First-principles data

| crystal | space group | system | experiment | method | remark | result |
|---|---|---|---|---|---|---|
| monoclinic Sb2AsS2 | C2/m | neutral interstitial As, simulation box of 30 atoms | - | optB88-vdW | - | DOS near EF (about ±0.4 eV) 0.146 states/eV per atom |
| InGaSe2 | Pm | - | - | PET-OMat-S+D3(BJ) (machine-learned potential) | - | volume per atom 26.8 Å³/atom |
| SnGe | F-43m | - | - | optB88-vdW | - | DOS near EF (about ±0.4 eV) 0.076 states/eV per atom |
| cubic PtZrSi | F-43m | (110) surface, 4.3 Å thick film | - | PBEsol | - | mean NN distance 2.477 Å; separation of the film's two opposite outermost atomic planes 2.292 Å; smallest interatomic separation 2.452 Å |
| cotunnite-type calcium difluoride | - | (010) surface, 3.6 Å thick film | - | HSE06@PBE | - | electron affinity (EA) 1.31 eV |
| rhombohedral ordered Sc0.75In0.25N | R-3m | (11-20) surface, 8.1 Å thick film | - | PBE | - | mean NN distance 2.157 Å; separation of the film's two opposite outermost atomic planes 6.630 Å; smallest interatomic separation 2.060 Å |
| monoclinic ZnMg2Si2GeP6 | Cm | - | - | PBEsol | doubtful: the average over energy may be far from the value at the Fermi level itself, and can even change the other way | DOS near EF (about ±0.4 eV) 0.247 states/eV per atom |
| wurtzite aluminium nitride | - | (10-10) surface, 10.8 Å thick film | AlN (P63mc): electron affinity = 1.9 eV | PBE+D3(BJ) | - | electron affinity (EA) 2.90 eV |
| orthorhombic ordered Mg0.8Cd0.2O | Immm | (010) surface, 4.4 Å thick film | - | PBE+D3 | - | electron affinity (EA) 2.59 eV |
| kyanite (Al2SiO5) | - | neutral Si vacancy (site 1 of 2), simulation box of 32 atoms | - | PBEsol | - | net spin magnetisation per cell 4 Bohr magnetons; maximum local spin moment 0.735 Bohr magnetons |
| SnGa | - | film with its surfaces parallel to the (100) planes, thickness ≈ 11 Å, Si substituted for the outermost Sn | - | PBE | - | E_vac − EF 4.35 eV |
| hexagonal TaSiC2 | P63mc | - | - | PBE | - | B0 198 GPa |